Calculated properties

With HSE06+BSE, we obtain for delafossite AgAlO2 [R-3m, No. 166] ((0001) in-plane biaxial strain of -1.6%) a binding energy Eb of the lowest-energy direct exciton of 0.380 eV, a lowest bright exciton energy of 3.929 eV and a RI at 589 nm (incl. excitons) of 2.486. Calculations on ordered Ca2SnSe2.5S0.5 [C2, No. 5] with PBEsol yield a bulk modulus B0 of 54 GPa.